First-principles data

crystal, space group, theory, result, expt.
monoclinic Cl6CrCs2Mg, "C2/m, #12", r2SCAN+U+rVV10, calculated energy gap 1.6 eV, -
hexagonal CdPRb, "P-6m2, #187", DD-RSH-CAM with spin-orbit coupling, calculated DD-RSH-CAM minimum direct gap minus fundamental gap 0.10 eV, -
rhombohedral BBe2Cl2KO3, "R32, #155", r2SCAN+rVV10, net magnetization 0.0 μB per atom, -
orthorhombic AgAuK2O4, "Immm, #71", "r2SCAN, of the electrons alone", optical refractive index 1.921; double refraction 0.821, -
Ti3FeB5, Cmcm, r²SCAN, calculated energy gap 0.0 eV, -
rock salt LuN, -, PBE, E_f -1.8 eV per atom, formation enthalpy -339 kJ/mol (rock salt)
Mn2TiRuO6, P-1, r2SCAN+U, E_f -2.2 eV per atom, -
tetragonal As3Rh3Ti2V, "I-4m2, #119", PBE, density 7.44 g/cm^3; formation energy with respect to competing phases 41 meV/atom; E_coh 5.38 eV per atom; DOS at EF 0.24 per eV per atom, -
monoclinic Mn2O8V3, "C2/m, #12", r2SCAN+U, volume 11 A^3/atom, -
tetragonal Cs3Fe2O8Ti2, "P-4, #81", PBE, density 3.95 g/cm^3; formation energy with respect to competing phases 18 meV/atom; E_coh 5.28 eV per atom; DOS at EF 0.41 per eV per atom, -
orthorhombic CoNa5O4, "Pmmn, #59", PBE, E_f -1.2 eV per atom, -
monoclinic Fe3Mn6Se10, "P2, #3", r²SCAN, density 4.48 g/cm^3; E_coh 3.77 eV per atom, -